Calculated properties

PBEsol gives CuNa₂RbO₂ (I4/mmm, No. 139) (on the lattice of CsNa2CuO2) a calculated smallest direct gap of 1.913 eV. HSE06 gives PbFe₂Ba₃O₉ (P3̄m1, No. 164) (remark: not the ground state) a volume of 13.3 Å³/atom. PET-OMat-S (machine-learned potential) predicts that ordered Hf₀.₅Ti₀.₅SiS₄ (I4̄m2, No. 119) has a formation energy of -0.87 eV/atom. MACE-MPA-0+D3(BJ) (machine-learned potential) predicts that CsLaTe2 (R3m) has a shear modulus (Hill average) of 14.44 GPa, a Young's modulus (Hill average) of 36.67 GPa, an elastic constant C11 of 44.92 GPa, an elastic constant C12 of 17.30 GPa, an elastic constant C13 of 16.05 GPa and an elastic constant C33 of 50.21 GPa. PET-MAD-S 1.6 (machine-learned potential) predicts that In4AlPSb4 (R3m) has a volume of 31.9 Å³/atom. When BiOF (zavaritskite, P4/nmm) is measured, the density is 9.21 g/cm³ (from X-ray cell). PBEsol gives BiOF (R3̄m, No. 166) a density of 8.824 g/cm³, a mean distance to the nearest neighbour of 2.325 Å, a lattice constant a of 3.967 Å, a lattice constant c of 20.21 Å and a mean distance from the Bi site to its 8 nearest neighbours of 2.465 Å. v2-sregTM predicts that PbHgS2 (P3m1) (remark: doubtful) has a hole mass (harmonic mean over directions) of 0.350 m_e. PBEsol predicts that LuLiSeTe (P3m1, No. 156) has a bulk modulus of 38 GPa. LDA predicts that HfWS₄ (P6̄m2, No. 187) (on the lattice of WMoS4) has a density of states within about 0.2 eV of the Fermi level of 0.166 states/eV per atom. MS-B86bl gives Co₅MoTi₄ (P4/mmm, No. 123) (remark: doubtful: it includes the strain energy of another functional's geometry) a formation energy of -0.31 eV/atom. r2SCAN gives CaLaZn4 (Imm2) a lowest optical phonon at the zone centre (negative if imaginary) of 62.86 cm⁻¹. r2SCAN predicts that LiRh2Al (Fm-3m) (on the lattice of MnRh2Al) (remark: without LO-TO splitting) has a highest zone-center phonon frequency of 416 cm-1. WC gives NaBaHgBi (F-43m) a volume of 32.2 Å³/atom. MACE-MPA-0 (machine-learned potential) predicts that Cs₂Rb₂OBr₂ (I4/mmm, No. 139) has a shear modulus (Hill average) of 5.91 GPa, a Young's modulus (Hill average) of 15.42 GPa, an elastic constant C11 of 27.14 GPa, an elastic constant C12 of 4.57 GPa, an elastic constant C13 of 6.27 GPa and an elastic constant C33 of 29.85 GPa. HSE06 gives Ga₂Al₂GeAs₂Se (C2, No. 5) a density of 4.379 g/cm³, a mean distance to the nearest neighbour of 2.447 Å, a lattice constant a of 12.80 Å, a lattice constant b of 5.712 Å, a lattice constant c of 5.712 Å and a β of the conventional cell of 116.0 °. PET-MAD-S 1.6 (machine-learned potential) predicts that ordered Mg₀.₅Cd₀.₅SiAs₂ (I4̄, No. 82) has a lowest optical phonon at the zone centre (negative if imaginary) of 68.71 cm⁻¹. TM gives InAgNi (F4̄3m, No. 216) a density of states within about 0.2 eV of the Fermi level of 0.531 states/eV per atom and a mean Fermi velocity of 7.443 10⁵ m/s. HSEsol gives RhNaSe₂ (P3̄m1, No. 164) a calculated smallest direct gap of 1.765 eV. PET-OMat-S (machine-learned potential) predicts that Ga₂Al₂N₃As (Cm, No. 8) has a volume of 13.7 Å³/atom. r²SCAN+D3(BJ)-ATM predicts that Ag₂BaSiSe₂Te₂ (C2, No. 5) has a hole mass (harmonic mean over directions) of 0.354 m_e. r2SCAN predicts that β-BeO (-1% uniaxial strain along [110]) has a lowest optical phonon at the zone centre (negative if imaginary) of 186.7 cm⁻¹. PBEsol predicts that Fe3Pt6MnNi2 (C2/m) (remark: not the ground state) has a density of 15.64 g/cm³, a mean distance to the nearest neighbour of 2.621 Å, a lattice constant a of 7.644 Å, a lattice constant b of 7.320 Å, a lattice constant c of 6.052 Å and a β of the conventional cell of 108.7 °. Experimentally, unstrained Al2Zr (P63/mmc) has a band gap of 0 eV (a metal, no gap). HSEsol gives Al₂Zr (P6/mmm, No. 191) (-4.5% uniaxial strain along [1-100]) a calculated band gap of 0.00 eV. PBEsol gives YAuZn2Ga (I-4m2) a formation energy of -0.47 eV/atom. PBEsol gives MoLaRa₂O₆ (Fm3̄m, No. 225) (-1.5% biaxial strain in the (001) plane, other dimensions held) (remark: without LO-TO splitting) a highest zone-center phonon frequency of 787 cm-1. PET-OMat-S+D3(BJ) (machine-learned potential) gives ScClI₂ (Cm, No. 8) a highest zone-centre vibration of the computed cell of 420.5 cm⁻¹. r2SCAN gives ordered Mg₀.₅Cd₀.₅GeP₁.₅As₀.₅ (P1, No. 1) (+3% uniaxial strain along [010]) a longest distance from As to its first shell of neighbours of 2.660 Å and a mean transverse strain of -1.026 %. optB88-vdW predicts that InGa4Sb3Te3 (Pmm2) (remark: doubtful: it includes the strain energy of another functional's geometry) has an energy of mixing from Ga5Sb3Te3 and In5Sb3Te3 in the Pmm2 structure of 13.74 meV/atom. r²SCAN+D4 predicts that Al₂ZnCdLa (I4̄m2, No. 119) has a volume of 21.4 Å³/atom. PBEsol gives AlGa₅PN₅ (P3m1, No. 156) a lowest optical phonon at the zone centre (negative if imaginary) of 57.66 cm⁻¹. HSE06 gives Al₄TiY (F4̄3m, No. 216) a volume of 18.0 Å³/atom. r2SCAN gives ordered Sn₀.₅Ge₀.₄Si₀.₁ (Imm2, No. 44) a lattice constant a of 4.304 Å, a lattice constant b of 4.310 Å, a lattice constant c of 30.60 Å, a density of 5.336 g/cm³, a mean distance to the nearest neighbour of 2.616 Å and a shortest distance from Sn to its first shell of neighbours of 2.644 Å.